{"formula": "AlN", "case": "2D form", "xc": "DFT (PBEsol)", "E_vac − E_VBM [eV]": 5.4}